Computed values

## Zr7B8N3 [P-3m1], substrate: GaN(0001)
r2SCAN results
misfit strain for the best simple lattice match to GaN(0001): 0.1 %
misfit strain for the best symmetry-preserving match to GaN(0001): 0.1 %
epitaxial strain on GaN(0001) (best simple symmetry-preserving lattice match): 0.1 %
smallest commensurate supercell area on GaN(0001) with strain ≤ 2%: 9 Å²